germanium (100) surface (2×1) whose dimers each carry one hydrogen atom and one OH group, with all the groups on the same side of the row, F atom (bonded to Ge of the surface; F-surface Ge 1.80 Å) of reacted ClF3 (split into ClF (with no bond to the surface) and 2 × F (on Ge)), adsorption density 0.78 nm⁻² by r2SCAN on r2SCAN+rVV10 geometries (remark: other products may be lower) → Bader charge on F in the ground state -0.70 e, Q_Bader of F (final state, incl. core-hole charge) -0.03 e, screening electrons gained by the adsorbate with the core hole (Bader count, which overstates charge transfer) 0.26
bare β-Si3N4(0001), F atom (bonded to Si of the surface; F-surface Si 1.57 Å) of the adsorbed product of the step WF5* → WF4* + F* (earlier: WF6 dissociates at its bond to F), coverage 0.67 per nm² by r2SCAN on r2SCAN+rVV10 geometries (remark: the surface is metastable, as it has a lower form; the product may have lower forms) → Bader charge on F in the ground state -0.84 e, Q_Bader of F (final state, incl. core-hole charge) -0.02 e, screening electrons gained by the adsorbate with the core hole (Bader count, which overstates charge transfer) 0.13
amorphous HfO2 with 6.7 F per nm², surface F atom (bonded to Hf, and to Al of the adsorbate; 2.2 Å below the adsorbate-free surface's top heavy atom) beside intact adsorbed AlCl3, coverage 0.84 per nm² by r2SCAN on r2SCAN+rVV10 geometries (remark: one small patch, and a learned potential made the glass; the surface is metastable, as it has a lower form) → Bader charge on F in the ground state -0.85 e, Q_Bader of F (final state, incl. core-hole charge) -0.06 e
an extra F atom in amorphous Hf41Si11N48, in one cell, at the highest saddle of the easiest endless path, with nearby atoms Hf 2.12, Hf 2.12, Hf 2.20, N 2.40 Å away by r²SCAN (remark: a learned potential made the glass) → q_Bader(F) -0.80 e, partial atomic volume Ω_F (rough estimate) 10.0 Å^3, largest displacement magnitude among host atoms (on N) 0.97 angstrom
Si0.5Ge0.5(100)-(2×1), with one Cl on each dimer atom, F atom (in FN; bonded to N) of reacted NF3 (split into FN (on Ge and Si), F (on Si) and F (on Ge)), coverage 0.82 per nm² by r2SCAN on r2SCAN+rVV10 geometries (remark: one random arrangement of the alloy; other products may be lower; less sure, as electrons probably drifted into a level that the hole pulls down) → Q_Bader of F (final state, incl. core-hole charge) 0.10 e, screening electrons gained by the adsorbate with the core hole (Bader count, which overstates charge transfer) 0.57
MgO in Fm-3m, No. 225, F–B defect pair (F_{O}–B_{Mg}), charge 0, atom: F with 3 Mg at 1.86 to 1.98 Å, part of the defect by r²SCAN → ground-state Bader charge of F -0.94 e
0.25 ML O(hcp)/Ru(0001)-(2×2), F atom (bonded to C, and to Ru of the surface) of intact adsorbed CH2F2, adsorption density 0.99 nm⁻² by r2SCAN on r2SCAN+rVV10 geometries → Bader charge on F in the ground state -0.68 e, Q_Bader of F (final state, incl. core-hole charge) 0.00 e, screening electrons gained by the adsorbate with the core hole (Bader count, which overstates charge transfer) 0.25
adsorbate-free Ta (110) facet, F atom (bonded to 3 Ta of the surface; one of 2 alike) of reacted NF3 (split into N (on Ta) and 3 × F (on Ta)), adsorption density 0.81 nm⁻² by r2SCAN on r2SCAN+rVV10 geometries (remark: other products may be lower) → Bader charge on F in the ground state -0.77 e, Q_Bader of F (final state, incl. core-hole charge) -0.09 e, screening electrons gained by the adsorbate with the core hole (Bader count, which overstates charge transfer) 0.32, spread of the F 1s initial-state shifts across like atoms (highest minus lowest) 0.08 eV
bare GaAs(110) surface, F atom (bonded to Mo; one of 6 alike) of intact adsorbed MoF6, adsorption density 0.74 nm⁻² by r2SCAN on r2SCAN+rVV10 geometries (remark: less sure, as electrons probably drifted into a level that the hole pulls down) → Q_Bader of F (final state, incl. core-hole charge) -0.03 e, screening electrons gained by the adsorbate with the core hole (Bader count, which overstates charge transfer) 0.35
rhombohedral perovskite AlLaO3, F–Ca defect pair (F_{O}–Ca_{La}), charge 0, atom: F with 2 Al at 2.01 to 2.02 Å, 1 Ca at 2.51 Å and 3 La at 2.75 to 3.02 Å, part of the defect by r²SCAN → ground-state Bader charge of F -0.92 e
wurtzite GaN, Li–F defect pair (Li_{Ga}–F_{N}), charge 0, atom: F with 3 Ga at 2.11 to 2.16 Å and 1 Li at 2.23 Å, part of the defect by r²SCAN → ground-state Bader charge of F -0.82 e
hydroxylated hexagonal La2O3(0001), with 10.0 OH per nm², F atom (bonded to La of the surface; accepting 3 H bonds from O) of reacted F2 (split into 2 × F (on La)), coverage 0.83 per nm² by r2SCAN on r2SCAN+rVV10 geometries (remark: one of several forms of this termination; the surface is metastable, as it has a lower form; other products may be lower; a little less sure, as it converged slowly) → Q_Bader of F (final state, incl. core-hole charge) -0.02 e, screening electrons gained by the adsorbate with the core hole (Bader count, which overstates charge transfer) 0.21
MoSi2 in I4/mmm, F migration by the interstitial mechanism, at the highest saddle for diffusion within the (001) plane, F next to 2 Si and 1 Mo by r²SCAN → F Bader charge -1.04 e, QTAIM atomic basin volume of F 8.0 Å^3
clean β-Ga2O3(010) surface, F atom (bonded to Mo; F-Mo 1.81 Å; one of 2 alike) of intact adsorbed MoF6, adsorption density 0.73 nm⁻² by r2SCAN on r2SCAN+rVV10 geometries (remark: the surface is metastable, as it has a lower form; partly dissociated, with a bond stretched by over 18%; at best metastable, as a reacted form is lower; a bond of the surface opens) → Bader charge on F in the ground state -0.51 e
fluorite CaF2, O–La defect pair (O_{F}–La_{Ca}), charge 0, atom: F with 3 Ca at 2.38 to 2.39 Å and 1 La at 2.45 Å, 2.5 Å from the defect by r²SCAN → ground-state Bader charge of F -0.84 e, shift in the QTAIM atomic charge of F from its value in the defect-free crystal 0.01 e